Calculated properties

Li4Fe3CoO8 [C2/m, #12] by PBE+U → formation energy per atom -1.90 eV/atom
BaFe2P2Br2 [C2/m, #12] by PBEsol → formation energy per atom -0.55 eV/atom
InAlTe3 [P6_3/mmc, #194] by SevenNet-0 (machine-learned potential) → formation energy per atom -0.28 eV/atom
InAlGa2As2Sb2 [Pm, #6] by MACE-MPA-0 (machine-learned potential) → formation energy per atom -0.23 eV/atom
SrCaHfZrO6 [F-43m, #216] by r²SCAN → formation energy per atom -3.59 eV/atom
Ru2FePb [Fm-3m] by PET-OMat-S (machine-learned potential) → formation energy per atom 0.39 eV/atom
KLaTi2O6 [Amm2] by LDA (remark: doubtful: it includes the strain energy of another functional's geometry) → formation energy per atom -3.40 eV/atom
CdZn6Se3Te4 [R3m, #160] by LDA (remark: doubtful: it includes the strain energy of another functional's geometry) → formation energy per atom -0.47 eV/atom